According to AM05, NaRhF6 [R-3] (-0.8% (0001) biaxial strain) has a volume of 14.6 Å³/atom.

According to MS0, Be4IrAl [F-43m] has a volume of 9.4 Å³/atom.

According to LDA, Sc4NiCu3 [P4/mmm] has a volume of 15.4 Å³/atom.

According to OFR2, Mg2RuInGa2 [C2/m] has a volume of 17.7 Å³/atom.